{"formula": "gas-phase oxidative addition RhCp(CO) + SiH2Cl2 → Rh(SiH2Cl)CpCl(CO)", "xc": "ωB97X-D3(BJ)", "Hirshfeld atomic charge q(Rh) in the product [e]": 0.29}
{"formula": "gas-phase oxidative-addition pathway from Rh(CH2CHCH2)(CO) + NH3 to RhH(CH2CHCH2)(NH2)(CO)", "xc": "ωB97X-D3(BJ)", "Hirshfeld atomic charge q(Rh) in the product [e]": 0.36}
{"formula": "vapor-phase conversion of Rh(acac)(CO) into RhH(CH3O)(acac)(CO) by oxidative addition of CH3OH", "case": "acac: acetylacetonate", "xc": "ωB97X-D3(BJ)", "remark": "a species has a lower, rearranged form", "Hirshfeld atomic charge q(Rh) in the product [e]": 0.46}